Formula; System; Method; Remark; Gibbs energy barrier at 80 °C (largest rise from the reactants or any minimum reached first) [kJ/mol]; Log10 of the Eyring rate per bond in s⁻¹ (80 °C, in pure water); Gibbs energy barrier at 160 °C (largest rise from the reactants or any minimum reached first) [kJ/mol]; Log10 of the Eyring rate per bond in s⁻¹ (160 °C, in pure water)
neutral aqueous hydrolysis of Si(SiH3)F2-H (a molecular model of silicon) at the Si–H bond; pure water, 3 explicit water molecules added, via the associative pathway; ωB97M-V/SMD//B3LYP-D4; "this method missed its lab check; the change with temperature is unreliable"; 73.1; 2.1; 85.7; 2.6
water-induced Zr–O bond scission in aqueous Zr(OH)2F-OZr(OH)3 (a molecular model of ZrO2); hydrolysis in pure water, 3 additional explicit water molecules; ωB97M-V/SMD//B3LYP-D4; "this method missed its lab check; the change with temperature is unreliable; the metal has fewer neighbors than in many solids, so may react far more easily than its film; the metal may hold too few waters; ωB97M-V's barriers on metals are below measured ones; forms with a further bridge, which can be much lower, were left out"; 58.4; 4.2; 60.8; 5.6